Q: What does PBEsol give for the (110) Sc4NiCu3 surface (#123) (11.2 Å thick film)?
A: The work function is 3.54 eV.

Q: What does PET-OMat-S (machine-learned potential) give for the (11-20) MgCdZn2Te4 surface (#160) (4.4 Å thick film)?
A: The surface energy is 0.18 J/m2.

Task: estimate the r2SCAN result for Cd replacing Ag (CdAg) (next to 2 Ag, 4 Cu, 2 In and 3 Sn) in Ag3Cu2InSn2 (#6) (1 out of 12).
Answer: substitution energy 0.09 eV

Q: What does SOGGA give for a neutral Ni vacancy defect (VNi) in Pt2NiCu5 (#55) (supercell size: 32 atoms, reference: pure elements) (remark: doubtful: it includes the strain energy of another functional's geometry)?
A: The formation energy is 1.41 eV.

Task: estimate the AM05 result for W2B2C (#44).
Answer: density of states within about 0.4 eV of the Fermi level 0.389 states/eV per atom

Task: estimate the r2SCAN result for a neutral Sr-on-Ca antisite defect (SrCa) (site 2 of 2) in SrCa2YSe4 (#10) (supercell size: 32 atoms).
Answer: density of states within about 0.4 eV of the Fermi level 0.269 states/eV per atom

Q: What does HSE06 give for the (11-20) ZrPd2O6 surface (#162) (7.6 Å thick film)?
A: The mean distance to the nearest neighbour is 1.946 Å, the distance between the film's outermost nuclei is 6.670 Å and the shortest distance between two atoms is 1.901 Å.

Q: What does PET-OMat-S (machine-learned potential) give for Rb4ZrTiSb4 (#23)?
A: The bulk modulus is 16 GPa.

Task: estimate the r2SCAN result for Ca6La3AlGa2N3 (#12).
Answer: volume 24.0 Å³/atom

Q: What does PBEsol give for a neutral Ge-on-Ag antisite in BaMg2AgGe (I4mm) (25-atom cell, from the pure elements)?
A: The formation energy is -0.75 eV.

Task: estimate the AM05 result for the (010) Cd3O2S surface (#9) (11.3 Å thick film) (remark: doubtful: it includes the strain energy of another functional's geometry).
Answer: surface energy 0.56 J/m2

Task: estimate the PBEsol result for a neutral Ni-on-Co antisite defect (NiCo) in CoNi2Cu5 (#6) (supercell size: 32 atoms, reference: pure elements).
Answer: formation energy -0.25 eV

Q: What does r2SCAN give for a neutral Zr vacancy defect (VZr) (site 2 of 2) in a sheet of Zr3TaSe8 (supercell size: 36 atoms)?
A: The work function is 5.97 eV.

Task: estimate the r2SCAN result for Pd3Cu2In (C2/m).
Answer: lattice constant a 4.158 Å, lattice constant b 12.47 Å and lattice constant c 6.735 Å

Q: What does HSE06 give for a neutral Au interstitial in Sr2Pd4AuGa3 (P-4m2) (30-atom cell) (remark: doubtful: a label or description may not fit the structure that was computed)?
A: The density of states within about 0.4 eV of the Fermi level is 0.354 states/eV per atom.

Q: What does PBEsol give for the (010) YHfNi2Al4 surface (#38) (10.1 Å thick film)?
A: The density of states within about 0.2 eV of the Fermi level is 0.517 states/eV per atom.